At the r2SCAN+rVV10 level, the Cu2PtFe(100) surface [I-4m2, No. 119] (film 7.4 angstroms in thickness) (remark: doubtful: it includes the strain energy of another functional's geometry) shows an E_surf of 2.30 J m⁻².
At the PBEsol level, the Cu5Ge(100) surface [C2/m, No. 12] (film 15.3 angstroms in thickness) shows an E_surf of 1.63 J m⁻².
At the HSE06 level, the Zn3WZr4(110) surface [P4/mmm, No. 123] (film 4.7 angstroms in thickness) (remark: doubtful: it includes the strain energy of another functional's geometry) shows an E_surf of 1.89 J m⁻².
According to r2SCAN, the MnTi4Se8(001) surface [F-43m, No. 216] (film 10.4 angstroms in thickness) (remark: doubtful) has an E_surf of 0.24 J m⁻².